DFT results

* InGaZnO4 (amorphous, 6.9 surface OH per nm²), O atom (in C6H15O3Si; bonded to C and Si) of the adsorbed product of the step O-H* + Si(OEt)4 → O-Si(OEt)3* + EtOH, adsorbate coverage of 0.86 per nm²: r²SCAN on r²SCAN+rVV10 geometries (remark: one small patch, and a learned potential made the glass; the surface is metastable, as it has a lower form; the product may have lower forms) net Bader charge of the oxygen atom in the ground state -1.39 e, net Bader charge of the core-ionized oxygen atom, core-hole charge included -0.77 e, Bader electrons gained by the adsorbate upon core-hole creation (overestimates the charge transfer) 0.10